Calculated properties

Formula	Symmetry	Functional	Result
rhombohedral Ag2 Ni3 Pt2	#166	r2SCAN+rVV10	calculated density 13.48 g/cc; energy above the convex hull of competing phases 122 meV atom⁻¹; atomisation energy per atom 4.72 eV per atom; density of states at the Fermi level 0.76 per eV per atom
Y5TaWO12	P-1	r2SCAN	calculated density 6.60 g/cc; energy above the convex hull of competing phases 38 meV atom⁻¹; atomisation energy per atom 7.22 eV per atom